HfCoB (space group P-62m) by DFT (PBEsol) -> E_form -0.73 eV/atom